Computed values

| formula | symmetry | system | expt. | method | remark | result |
|---|---|---|---|---|---|---|
| HfSc2Ba3O9 | P-3m1, trigonal | +1% biaxial strain in the (0001) plane, other dimensions held | - | MVS | - | mean density of states in a window of roughly ±0.4 eV centred on E_F 0.805 states/eV per atom |
| Ta2Ca3O3Se4 | P63, hexagonal | on the lattice of Ca3Ta2O3S4 | - | HSE06 hybrid DFT | doubtful: the average over energy may be far from the value at the Fermi level itself, and can even change the other way | mean density of states in a window of roughly ±0.4 eV centred on E_F 0.209 states/eV per atom |
| Pt3TaSe8 | C2/m, monoclinic | +0.8% uniaxial strain along [001] | - | r2SCAN meta-GGA | - | mean density of states in a window of roughly ±0.4 eV centred on E_F 0.267 states/eV per atom |
| Zr6P3Se4S2 | C2/m, monoclinic | - | - | rev-vdW-DF2 | - | mean density of states in a window of roughly ±0.4 eV centred on E_F 0.328 states/eV per atom |
| Fe6MoTi5 | Immm, orthorhombic | - | - | WC | - | mean density of states in a window of roughly ±0.4 eV centred on E_F 0.790 states/eV per atom; spin polarization near the Fermi level 39.57 %; maximum atom-resolved spin moment 0.618 μB |
| Sn3Ta2Te10 | P-3m1, trigonal | +3% biaxial strain in the (0001) plane, other dimensions held | - | r2SCAN+D3(BJ) | - | mean density of states in a window of roughly ±0.4 eV centred on E_F 0.504 states/eV per atom; strain-induced change in total energy 16.93 meV atom⁻¹; average in-plane stress (σ_xx + σ_yy)/2 (tensile > 0) 2.828 GPa |
| Hf2CN | Pmm2, orthorhombic | - | - | DFT (PBEsol) | - | mean density of states in a window of roughly ±0.4 eV centred on E_F 0.201 states/eV per atom |
| Sc3P2Bi | P63/mmc | -1.5% uniaxial strain along [0001] | - | TM | doubtful: the average over energy may be far from the value at the Fermi level itself, and can even change the other way | mean density of states in a window of roughly ±0.4 eV centred on E_F 0.374 states/eV per atom |
| VTiO4 | I41md, tetragonal | - | - | MGGAC | - | mean density of states in a window of roughly ±0.4 eV centred on E_F 0.287 states/eV per atom; spin polarization near the Fermi level 99.99 %; maximum atom-resolved spin moment 1.063 μB |
| BaCu2S4 | I41/a | - | - | DFT (PBEsol) | doubtful: it relaxed to a cell whose proportions differ from the given one's by over 8% | mean density of states in a window of roughly ±0.4 eV centred on E_F 0.377 states/eV per atom |
| Al12NiCo | P-1, triclinic | - | - | HSEsol | - | mean density of states in a window of roughly ±0.4 eV centred on E_F 0.310 states/eV per atom |
| PtCr | P4/mmm, tetragonal | - | PtCr (CuAu (L1_0) type, P4/mmm): ordered moment = 2.24 μB (for Cr, 298 K, neutron diffraction) | SCAN | - | mean density of states in a window of roughly ±0.4 eV centred on E_F 0.780 states/eV per atom; maximum atom-resolved spin moment 2.331 μB |
| Pt2Ta2S6TeSe | Cm, monoclinic | - | - | r2SCAN meta-GGA | - | mean density of states in a window of roughly ±0.4 eV centred on E_F 0.334 states/eV per atom |
| V3WO8 | P2/m, monoclinic | - | - | DFT (PBEsol) | - | mean density of states in a window of roughly ±0.4 eV centred on E_F 0.481 states/eV per atom; spin polarization near the Fermi level 62.75 %; maximum atom-resolved spin moment 1.337 μB |
| Al7PN2Sb4 | R3m, rhombohedral | - | - | r2SCAN meta-GGA | - | mean density of states in a window of roughly ±0.4 eV centred on E_F 0.104 states/eV per atom |
| Cu6LuO8 | Fm-3m, cubic | - | - | r2SCAN meta-GGA | - | mean density of states in a window of roughly ±0.4 eV centred on E_F 0.433 states/eV per atom; Hill-averaged shear modulus G_H 43.40 GPa; Hill-averaged Young's modulus 118.6 GPa; elastic stiffness constant C11 201.3 GPa; elastic stiffness constant C12 122.1 GPa; elastic stiffness constant C44 46.13 GPa |
| Mg8Pt4Pd2ZnAu | P2/m | - | - | HSE06 hybrid DFT | - | mean density of states in a window of roughly ±0.4 eV centred on E_F 0.298 states/eV per atom |
| Hf3TaSiGe | Ama2 | - | - | HSE03+SOC | - | mean density of states in a window of roughly ±0.4 eV centred on E_F 0.359 states/eV per atom |
| InCuAg | P-6m2, hexagonal | at 9 GPa | - | DFT-LDA | - | mean density of states in a window of roughly ±0.4 eV centred on E_F 0.213 states/eV per atom |
| Ga8Pt6Si | R-3, rhombohedral | - | - | HSE06 hybrid DFT | - | mean density of states in a window of roughly ±0.4 eV centred on E_F 0.178 states/eV per atom |
| ZnCu2GeSTe3 | Amm2, orthorhombic | at 6 GPa | - | HSE06 hybrid DFT | - | mean density of states in a window of roughly ±0.4 eV centred on E_F 0.157 states/eV per atom |
| Mn3SO8 | P2, monoclinic | - | - | r2SCAN-L | not the ground state | mean density of states in a window of roughly ±0.4 eV centred on E_F 0.182 states/eV per atom; spin polarization near the Fermi level 94.92 %; maximum atom-resolved spin moment 3.675 μB |
| Pd4ZrHf3Ge4 | Cm, monoclinic | -0.5% uniaxial strain along [100] | - | r2SCAN meta-GGA | - | mean density of states in a window of roughly ±0.4 eV centred on E_F 0.240 states/eV per atom; strain-induced change in total energy 0.236 meV atom⁻¹; longitudinal stress in uniaxial tension (+) or compression (−) -0.858 GPa |
| Ir10VTa | Imm2, orthorhombic | +1.2% biaxial strain in the (001) plane | - | DFT (PBEsol) | - | mean density of states in a window of roughly ±0.4 eV centred on E_F 0.887 states/eV per atom; strain-induced change in total energy 8.325 meV atom⁻¹; average in-plane stress (σ_xx + σ_yy)/2 (tensile > 0) 7.731 GPa |
| K3NiO2 | P42/mnm | -3% biaxial strain in the (110) plane | - | r2SCAN meta-GGA | doubtful: the average over energy may be far from the value at the Fermi level itself, and can even change the other way | mean density of states in a window of roughly ±0.4 eV centred on E_F 0.467 states/eV per atom |
| VNiO4 | C2/m, monoclinic | +3% uniaxial strain along [010] | - | DFT-LDA | - | mean density of states in a window of roughly ±0.4 eV centred on E_F 0.396 states/eV per atom; spin polarization near the Fermi level 16.89 %; maximum atom-resolved spin moment 0.342 μB |
| TaZrK2N6 | P4/mmm, tetragonal | P4/mmm order with 67% unlike pairs | - | DFT (PBEsol) | - | mean density of states in a window of roughly ±0.4 eV centred on E_F 1.015 states/eV per atom; energy difference ΔE with respect to the Fm-3m ordered configuration 9.084 meV atom⁻¹ |
| PtCo8Nb3 | P3m1, trigonal | at 12 GPa | - | DFT (PBEsol) | - | mean density of states in a window of roughly ±0.4 eV centred on E_F 1.248 states/eV per atom; spin polarization near the Fermi level -4.91 %; maximum atom-resolved spin moment 0.507 μB |
| Hf5Se9Te | P3m1, trigonal | +2% biaxial strain in the (0001) plane | - | TM | - | mean density of states in a window of roughly ±0.4 eV centred on E_F 0.176 states/eV per atom |
| W3Ti3CN5 | P3m1, trigonal | - | - | HSE06 hybrid DFT | - | mean density of states in a window of roughly ±0.4 eV centred on E_F 0.324 states/eV per atom |
| Ga3Al5Co6 | Pm, monoclinic | Pm order with 75% unlike pairs | - | r2SCAN meta-GGA | - | mean density of states in a window of roughly ±0.4 eV centred on E_F 0.667 states/eV per atom |
| Ni3Co2W2 | Cmmm, orthorhombic | spins 120° spiral | - | DFT (PBEsol) | - | mean density of states in a window of roughly ±0.4 eV centred on E_F 1.403 states/eV per atom; maximum atom-resolved spin moment 0.740 μB; relative energy vs. the run started with all spins parallel 108.9 meV per Co atom |